DFT results

HISS run on monoclinic HfO2 in P21/c, interstitial O, net spin 0 μB at charge 0 and 1 μB at charge -1 (remark: one charge is never the lowest (negative U)) finished: mass-weighted lattice relaxation ΔQ between the 0 and -1 charge states = 6.54 amu^½ Å, ΔR_max between charge states 0 and -1 = 1.03 Å
DFT-HSE06 run on c-Si, As interstitial, spin magnetic moments of 0 and 1 μB in charge states +1 and 0, respectively finished: mass-weighted lattice relaxation ΔQ between the +1 and 0 charge states = 6.93 amu^½ Å, ΔR_max between charge states +1 and 0 = 0.65 Å
DFT-HSE06 run on 4H-CSi, S atom occupying a Si lattice site, Si site with quasi-cubic stacking, spin magnetic moments of 0 μB in the 0 charge state and 1 μB in the -1 charge state, with the 0 state in a metastable atomic configuration finished: mass-weighted lattice relaxation ΔQ between the 0 and -1 charge states = 0.84 amu^½ Å, ΔR_max between charge states 0 and -1 = 0.11 Å
DFT-r2SCAN run on β-N4Si3, N-on-Si antisite defect, spin magnetic moments of 1 and 0 μB in charge states +2 and +1, respectively (remark: one charge would lose its carrier to a band) finished: mass-weighted lattice relaxation ΔQ between the +2 and +1 charge states = 4.16 amu^½ Å, ΔR_max between charge states +2 and +1 = 0.72 Å